Simulation summary

An O atom (bonded to 1 In and 2 Ga at 1.90 to 2.17 Å) in amorphous InGaZnO4 generated with a cooling rate of 270 K/ps (sample 5, generated by quenching, no defect introduced) was studied in HSE06 on r²SCAN geometries (remark: such values missed their lab check; a learned potential made the glass), where its oxygen-17 quadrupolar coupling C_Q equals 3.75 MHz. Within r²SCAN+rVV10, a loss peak (mostly the Si-H stretch of SiH bonded to three Si) in the infrared difference spectrum (after less before, reacting groups only, field normal to the surface, 20 cm-1 line width) of the step Si-H* + Hf(NEtMe)4 → Si-NEtMe* + HfH(NEtMe)3 on hydrogen-terminated silicon (100)-(2×1) with one hydrogen atom at each end of every dimer (A_cell = 1.2 nm²) (remark: not checked against measurements; this method's intensities are noisy on Si and Ge, and weak ones by twofold or more; the product may have lower forms) is found to have an IR intensity loss per cell (equivalent single line of the same peak height) of 17 km/mol. Within CCSD(T)//ωB97X-D3(BJ), the gas-phase dissociative ionization e⁻ + SbBr2(NH2) → SbBr(NH2)⁺ + Br + 2 e⁻ (remark: not checked against measurements) is found to have a minimum energy thermochemically required for the reaction at 0 K of 10.07 eV. Within transition-state theory on optB88-vdW//r²SCAN+rVV10, Hf(NO3)4 adsorbed on a full inhibitor layer of acetic acid (bound by AcOH + NH2* → C2H3O2* + NH3; 4.3 per nm²) on amorphous Si3N4 surface with 4.3 NH2 nm⁻² and 4.3 NH nm⁻² (supercell area 1.16 nm², p_gas = 10 Pa) (remark: not checked against measurements; one patch of a glass that a learned potential made; the slab has a lower form; with estimated vibrations) is found to have a log10(θ) at adsorption-desorption equilibrium for the intact molecule, 250 °C, reactions ignored of -3.7. Within r²SCAN, Nb impurity at the bcc-Mo Σ11(113)[1-10] STGB (preferred segregation site, areal solute density 1/0.99 nm⁻²) is found to have a d_min(Nb-Mo) at the Nb solute of 2.70 angstrom, a net Bader charge of the Nb solute of 0.90 e and a site volume of the Nb solute from Voronoi tessellation of 20.2 Å^3. the water-induced splitting of the Si–N linkage of SiF3-N(SiH3)2 (a molecular model of silicon nitride) in aqueous media (model with 3 extra explicit waters, reacting associatively in pure water) was studied in ωB97M-V/SMD//B3LYP-D4 (remark: this method missed its lab check; ωB97M-V's Si-N barriers are far below those from measured etch rates), where its gas-phase electronic term ΔE‡_gas of the Gibbs energy of activation at 25 °C equals -1.2 kJ/mol, its contribution of implicit solvation to the free energy of activation at 25 °C equals -23.7 kJ/mol, its zero-point correction to the Gibbs free energy barrier at 25 °C equals 3.7 kJ/mol, its thermal enthalpy contribution to ΔG‡ at 25 °C equals -4.1 kJ/mol and its entropy correction (-TΔS) to the Gibbs activation energy at 25 °C equals 56.4 kJ/mol. Within harmonic transition-state theory on optB88-vdW//rev-vdW-DF2, the surface reaction CH2_ads → CH_ads + H_ads on NiSi(010) terminated by both Ni and Si atoms (axis convention b < a < c) (remark: the same calculation in rev-vdW-DF2 missed its lab check on barriers) is found to have a log10 of the forward rate constant in s⁻¹ at 200 °C of 4.6, a log10 of the forward rate constant in s⁻¹ at 300 °C of 6.1, a log10 of the forward rate constant in s⁻¹ at 400 °C of 7.1 and a log10 of the backward rate constant in site⁻¹ s⁻¹ at 300 °C and unit coverages of 7.2. Within PBEsol on r²SCAN geometries, one impact of a neutral 14.3 eV Xe atom on adsorbate-free Pt(111) (snapshot at maximum force on the projectile, 45° off normal, 0 K slab, initial line of flight 1.53 and 1.54 Å from two outermost-layer Pt atoms) (remark: not checked against measurements; one trajectory, not a mean) is found to have a potential energy referenced to the undisturbed surface and a distant projectile of 3.93 eV. Within RPBE on rescaled rev-vdW-DF2 geometries, a single B dopant replacing a host atom 4.3 Å under the Rh(111) surface (B displaced from the lattice site after relaxation) (remark: the same calculation in rev-vdW-DF2 missed its lab check on pure metals) is found to have a formation energy of substitutional B at the Rh site relative to BH3(g) − 3/2 H2(g) and Rh(s) of 0.30 eV. Within r²SCAN+rVV10, a surface Ir atom (bonded to 9 Ir, and to 2 C of the adsorbate; 1.0 Å below the adsorbate-free surface's top heavy atom) beside intact adsorbed C2H4 on Ir(111)-(2×2)-O (θ = 1/4, fcc sites) (surface coverage 0.98 nm⁻²) is found to have a length of the shortest iridium–iridium bond of 2.73 angstrom, a longest Ir–Ir bond of 2.93 angstrom, a shortest Ir–C bond length to the adsorbate of 2.19 angstrom and a longest Ir–C bond length to the adsorbate of 2.21 angstrom. Sn_6/α-cristobalite SiO2(101), F coverage 4.9 per nm² (lowest-energy isomer identified, without surface reaction) was studied in GGA-PBEsol (remark: the same calculation in r2SCAN+rVV10 missed its lab check; the program warned about an electronic state), where its energy released per atom on forming the adsorbed cluster from free gas-phase atoms (positive if exothermic) equals 2.92 eV. The reaction Al-O + H2O → Al-OH + H-O of one molecule with one Al-O bond in vitreous HfAl2O5 (lowest-lying among such bonds considered) was studied in rev-vdW-DF2 on r²SCAN+rVV10 geometries (remark: the same calculation in r2SCAN+rVV10 missed its lab check on reaction energies; a learned potential made the glass; the search is unsure in glasses with a metal; the attacked bond doesn't fully break), where its energy of the product minus that of the free molecule plus the empty glass equals -0.58 eV.